HSE06 hybrid DFT gives a (110)-oriented slab of Fe-Ir-Zn compound FeIr4Zn (approximately 8 Å thick, with Mn on the outermost Fe sites) an electronic density of states near the Fermi level (within about 0.2 eV) of 0.552 states/eV per atom, a spin polarization near EF of -1.84 % and a maximum spin magnetic moment on a single atom of 4.146 μ_B. HSE06 hybrid DFT gives the (10-10) surface of rhombohedral Sc-Rh-Cu-Ga compound Sc4RhCu2Ga in No. 166 (d_slab = 6.6 Å) an electronic density of states near the Fermi level (within about 0.2 eV) of 0.472 states/eV per atom. r2SCAN+SOC predicts that the (110) surface of tetragonal Sc-Pd-Cu compound Sc2PdCu2 in No. 139 (d_slab = 11.6 Å) has an electronic density of states near the Fermi level (within about 0.2 eV) of 0.572 states/eV per atom. BEEF-vdW predicts that the (110) surface of tetragonal Sc-Rh-Ni compound Sc3RhNi2 in No. 123 (d_slab = 6.6 Å) has an electronic density of states near the Fermi level (within about 0.2 eV) of 0.722 states/eV per atom. rev-vdW-DF2 gives the (110) surface of tetragonal Pt-Cu compound Pt3Cu2 in No. 83 (d_slab = 4.3 Å) an electronic density of states near the Fermi level (within about 0.2 eV) of 1.138 states/eV per atom. HSE12s predicts that the (100) surface of tetragonal Cr-Cu-Al compound CrCuAl in No. 129 (d_slab = 8.8 Å) has an electronic density of states near the Fermi level (within about 0.2 eV) of 0.361 states/eV per atom. r2SCAN meta-GGA predicts that the (100) surface of tetragonal Nb-W-Mo compound NbWMo3 in No. 107 (d_slab = 11.1 Å) has an electronic density of states near the Fermi level (within about 0.2 eV) of 0.847 states/eV per atom. r2SCAN meta-GGA gives the (010) surface of orthorhombic Sr2CaGa2Ge2 (strontium calcium gallium germanide) in No. 71 (d_slab = 6.9 Å) (remark: doubtful) an electronic density of states near the Fermi level (within about 0.2 eV) of 0.572 states/eV per atom. HSEsol predicts that V5Ir in Cmmm has an electronic density of states near the Fermi level (within about 0.2 eV) of 0.549 states/eV per atom. r2SCAN meta-GGA predicts that the (100) surface of SrIrBN in P4/nmm (9.4 Å film) has an electronic density of states near the Fermi level (within about 0.2 eV) of 0.567 states/eV per atom. WC gives the (100) surface of tetragonal Sr-Ca-Pd compound SrCa2Pd2 in No. 127 (d_slab = 3.9 Å) (remark: doubtful) an electronic density of states near the Fermi level (within about 0.2 eV) of 0.459 states/eV per atom. r2SCAN meta-GGA gives the (100) surface of AuCu2NiSn2 in C2/m (19.5 Å film) an electronic density of states near the Fermi level (within about 0.2 eV) of 0.380 states/eV per atom. r2SCAN meta-GGA gives the (11-20) surface of trigonal dihafnium sulfide in No. 164 (d_slab = 8.5 Å) an electronic density of states near the Fermi level (within about 0.2 eV) of 0.507 states/eV per atom. HSE12s predicts that a (100)-oriented slab of Mn-Au compound MnAu3 (thickness: approx. 8 Å) (remark: doubtful) has an electronic density of states near the Fermi level (within about 0.2 eV) of 0.321 states/eV per atom. HSE06 hybrid DFT gives the (110) surface of tetragonal Y-Ti-Co compound YTi2Co3 in No. 123 (d_slab = 4.2 Å) an electronic density of states near the Fermi level (within about 0.2 eV) of 0.782 states/eV per atom. r2SCAN meta-GGA gives the (110) surface of tetragonal Zr-Ag compound Zr4Ag in No. 87 (d_slab = 5.0 Å) an electronic density of states near the Fermi level (within about 0.2 eV) of 1.462 states/eV per atom. r2SCAN meta-GGA gives the (101) surface of tetragonal Y-Au-Al compound Y5Au4Al in No. 123 (d_slab = 7.0 Å) an electronic density of states near the Fermi level (within about 0.2 eV) of 0.588 states/eV per atom. r2SCAN+D3(BJ) gives the (101) surface of Ti4Nb3 in I4/mmm (9.7 Å film) an electronic density of states near the Fermi level (within about 0.2 eV) of 1.456 states/eV per atom. DFT (PBEsol) predicts that the (110) surface of tetragonal V-W-Cr compound VW3Cr4 in No. 123 (d_slab = 8.4 Å) has an electronic density of states near the Fermi level (within about 0.2 eV) of 0.914 states/eV per atom. HSE12s predicts that the (010) surface of Zr8N2O in C2/m (7.6 Å film) has an electronic density of states near the Fermi level (within about 0.2 eV) of 0.551 states/eV per atom. r2SCAN+SOC gives the (010) surface of orthorhombic Nb-W-Mo compound NbW3Mo8 in No. 65 (d_slab = 9.4 Å) an electronic density of states near the Fermi level (within about 0.2 eV) of 0.675 states/eV per atom. r2SCAN meta-GGA predicts that the (11-20) surface of ZrNb3CN3 in P3m1 (6.1 Å film) has an electronic density of states near the Fermi level (within about 0.2 eV) of 0.584 states/eV per atom. r2SCAN meta-GGA gives the (110) surface of tetragonal rutile vanadium dioxide (d_slab = 9.6 Å) an electronic density of states near the Fermi level (within about 0.2 eV) of 0.360 states/eV per atom, a spin polarization near EF of 100 % and a maximum spin magnetic moment on a single atom of 1.383 μ_B. r2SCAN+SOC gives tetragonal Nb-W compound Nb2W in No. 139 an electronic density of states near the Fermi level (within about 0.2 eV) of 0.942 states/eV per atom and a mean Fermi speed of 5.273 10⁵ m/s.